DFT results

vdW-DF-cx predicts that the Mg3 P2(11-20) surface (P-3m1, #164) (6.2 Å film) has an E_vac − E_CBM of 3.76 eV. PBEsol predicts that Si2CGe (P3m1) has a near-Fermi-level density of states (DOS, window half-width ≈ 0.4 eV) of 0.176 states/eV per atom. r2SCAN+D3(BJ) gives a sheet of MgSn3O4 (I4mm) (1 layer) a formation energy from the elements of -1.60 eV/atom. PBEsol gives Al1 Co1 Pt1 Ti1 (Pmmm, #47) (remark: doubtful: it includes the strain energy of another functional's geometry) a formation energy from the elements of -0.68 eV/atom. PBE predicts that cubic inverse perovskite Ca3SiO (remark: doubtful) has a longitudinal acoustic velocity (polycrystalline average) of 6.941 km s⁻¹, an isotropic aggregate V_S of 4.344 km s⁻¹ and a Debye temperature derived from elastic moduli of 516.8 K. r2SCAN gives Mg substituting for Co (Mg_Co) (6-fold site) in Co3 S4 (I4_1/amd, #141) (1 in 12) (remark: doubtful: the cells may differ in a second way, such as a distortion that only some of them made, so their differences needn't come from the stated change) a substitution energy of -0.56 eV. r2SCAN predicts that Pd substituting for Ru (Pd_Ru) (next to 8 Ru and 4 Ta) in Nb1 Ru6 Ta1 (P4/mmm, #123) (1 in 24) has a lattice constant a of 3.880 angstrom, a c of 7.750 angstrom, an average nearest-neighbor distance at the 12-coordinate dopant site of 2.763 angstrom and a volume change per atom of 0.131 %. PBE predicts that a freestanding sheet of Hf1 Te2 has a lattice constant a of 3.983 angstrom and a thickness between the outermost atoms of 3.535 angstrom. PBE+D3(BJ) gives a freestanding sheet of Ga2 Se1 Te1 (P3m1, #156) (3 layers) (remark: doubtful) an ionization potential (IP) of 5.18 eV. vdW-DF-cx predicts that a sheet of ScHO2 (Cmc21) (1 layer) has a theoretical direct band gap of 4.572 eV. PW91 gives the alpha-Al2O3(0001) surface (4.4 Å film) an ionization potential (IP) of 5.61 eV. PET-OMAD-S (machine-learned potential) predicts that the Ge1 Pt2 Si1(010) surface (Pmc2_1, #26) (18.2 Å film) has an E_surf of 1.88 J m⁻². PBEsol predicts that N6 Nb1 Ta5 (P-62m, #189) has a bulk elastic modulus of 329 GPa. PBE predicts that a neutral native Ti interstitial (Ti_i) in Hf3 O8 Ti1 (Fmm2, #42) (24-atom cell) has a theoretical largest spacing between adjacent energy levels near the Fermi level of 2.301 eV and a theoretical E_gap (HOMO-LUMO) of 0.232 eV. PBEsol predicts that the B1 Ni1(100) surface (Cmcm, #63) (7.2 Å film) has a work function φ of 5.14 eV. Experimentally, GaAs (zinc-blende, F-43m) has a surface energy of 0.86 J/m² ((110) face). PET-OMAD-S+D3(BJ) (machine-learned potential) predicts that the (110) surface of SC16 GaAs (Pa-3) (4.9 Å film) (remark: doubtful: the cells may differ in a second way, such as a distortion that only some of them made, so their differences needn't come from the stated change) has an E_surf of 0.91 J m⁻².